crystal  case  theory  remark  result
slab of AlN(0001) passivated with OH on ¾ of its uppermost Al atoms and H2O on the remaining ¼, after one-for-one replacement of OH by Br to a coverage of 9.0 Br/nm²  A = 1.00 nm² per surface cell  r2SCAN+rVV10  a rebuilt layer, which a real surface needn't reach; from a provisional projection; the polar slab has an unscreened field; the starting surface has a lower form  ⟨ICOHP⟩ of intact Al–N back bonds, before modification, surface Al sites taking up 1 added Br -5.60 eV; final-state average ICOHP of the unbroken back bonds to N of surface Al atoms having 1 added Br neighbors -5.48 eV
rearranged bare (0001)-oriented beta-Si3N4 surface that has adsorbed 4.7 × 10¹⁴ HF molecules/cm²  A = 1.50 nm² per surface cell  r2SCAN+rVV10  a rebuilt layer, which a real surface needn't reach; from a provisional projection  ⟨ICOHP⟩ of intact Si–N back bonds, before modification, surface Si sites taking up 1 added F -8.42 eV; final-state average ICOHP of the unbroken back bonds to N of surface Si atoms having 1 added F neighbors -8.31 eV